DFT results

2H-AlN, (Li_{Al} + V_{N}) complex, charge +2, spin 1/2, about Cs symmetry, nucleus: N with 3 Al at 1.88 to 1.90 Å and 1 Li at 2.20 Å, with the most spin; HSE; isotropic hyperfine parameter A_iso of ¹⁴N 19.0 MHz; ¹⁴N anisotropic hyperfine constant b (A∥ = a + 2b) 33.3 MHz; ¹⁴N NQCC 5.38 MHz; EFG asymmetry parameter η 0.03; local spin population from Voronoi analysis 0.708 electrons; spin-up minus spin-down s occupation in the atom's PAW sphere 0.016 electrons
hexagonal GaN, (Al_{Ga} + Li_{Ga}) complex, charge -1, spin 1/2, about C1 symmetry, nucleus: N with 4 Ga at 1.95 to 1.96 Å, 2.99 Å from the atom with the most spin, the higher in isotropic coupling's size of 2 such; HSE; isotropic hyperfine parameter A_iso of ¹⁴N 4.24 MHz; ¹⁴N anisotropic hyperfine constant b (A∥ = a + 2b) 2.43 MHz; ¹⁴N NQCC 0.19 MHz; EFG asymmetry parameter η 0.39; local spin population from Voronoi analysis 0.042 electrons; spin-up minus spin-down s occupation in the atom's PAW sphere 0.002 electrons
c-BN, (C_{N} + Mg_{B}) complex, charge +1, spin 1/2, about C1 symmetry, nucleus: N with 3 B at 1.50 to 1.52 Å and 1 Mg at 1.86 Å, 2.91 Å from the atom with the most spin; PBEsol on HSE06 geometries (remark: probably depends on the cell's size); isotropic hyperfine parameter A_iso of ¹⁴N 1.02 MHz; ¹⁴N anisotropic hyperfine constant b (A∥ = a + 2b) 3.03 MHz; ¹⁴N NQCC -2.54 MHz; local spin population from Voronoi analysis 0.052 electrons